First-principles data

## CdMg5Sn2Zn4 (I4/mmm, no. 139), (001) plane strained biaxially by +2.4%, remaining dimensions unchanged
PBEsol results
remark: without LO-TO splitting
highest optical phonon frequency at Γ: 221 cm⁻¹

## AlAs2In5Sb4 (P3m1, no. 156)
r2SCAN results
remark: without LO-TO splitting
highest optical phonon frequency at Γ: 343 cm⁻¹

## AlPtSr2 (R3m, no. 160), +1% axial strain in the [11-20] direction
MACE-MPA-0 (machine-learned potential) results
remark: without LO-TO splitting
highest optical phonon frequency at Γ: 270 cm⁻¹

## Be3HgS3Se (R3m, no. 160), -1% axial strain in the [11-20] direction
PBEsol results
remark: without LO-TO splitting
highest optical phonon frequency at Γ: 639 cm⁻¹

## AgYZn4 (P6/mmm, no. 191)
PBEsol results
remark: without LO-TO splitting
highest optical phonon frequency at Γ: 204 cm⁻¹

## ScInBiO2 (I4mm), +2.4% biaxial strain in the (001) plane
MACE-MPA-0 (machine-learned potential) results
remark: without LO-TO splitting
highest optical phonon frequency at Γ: 495 cm⁻¹

## SiAsS (P-1), +2.4% uniaxial strain along [100], other dimensions held
r²SCAN+D3(BJ) results
remark: without LO-TO splitting
highest optical phonon frequency at Γ: 541 cm⁻¹

## AsCa2MgN (P4/mmm, no. 123), in the unit cell of Ca2MgNSb
SevenNet-0 (machine-learned potential) results
remark: without LO-TO splitting
highest optical phonon frequency at Γ: 398 cm⁻¹

## LaFe2C2 (I4/mmm), +3% biaxial strain in the (001) plane
MACE-MPA-0 (machine-learned potential) results
remark: without LO-TO splitting
highest optical phonon frequency at Γ: 560 cm⁻¹

## Cs2SrCdCl6 (Fm-3m)
r2SCAN results
remark: without LO-TO splitting
highest optical phonon frequency at Γ: 283 cm⁻¹

## aluminium monotelluride (Fm-3m, no. 225)
vdW-DF-C09 results
remark: without LO-TO splitting
highest optical phonon frequency at Γ: 149 cm⁻¹

## calcium dichloride (P-3m1, no. 164)
r²SCAN+D3(BJ) results
remark: without LO-TO splitting
highest optical phonon frequency at Γ: 252 cm⁻¹

## GaGe3Ti2 (Amm2, no. 38)
PET-OMAD-S (machine-learned potential) results
remark: without LO-TO splitting
highest optical phonon frequency at Γ: 289 cm⁻¹

## AgO3Se (P21/m, no. 11)
r2SCAN results
remark: without LO-TO splitting
highest optical phonon frequency at Γ: 815 cm⁻¹

## AlB2-type niobium diboride, under +2.4% shear between [11-20] and [0001]
PBEsol results
remark: without LO-TO splitting
highest optical phonon frequency at Γ: 810 cm⁻¹

## CsCl-type rhodium aluminide, -1% biaxial strain parallel to (111)
LDA results
remark: without LO-TO splitting
highest optical phonon frequency at Γ: 312 cm⁻¹